DFT results

HISS run on regular C-C bond plus N near the SiO₂-on-4H-SiC interface, polar faces, model 4, 4H-SiC(0001) Si-face/SiO₂, interface no. 1, 1.1 Å on the semiconductor side (remark: one site in one model; the defect moves or rebonds away from this site; not checked against measurements) finished: N binding energy at fixed charge state q = +2 (free-atom reference, positive = bound) = 4.71 eV, N binding energy at fixed charge state q = -1 (free-atom reference, positive = bound) = 5.04 eV, Eb vs. free N atom (EF = Ec of 4H-SiC, > 0 if bound) = 4.04 eV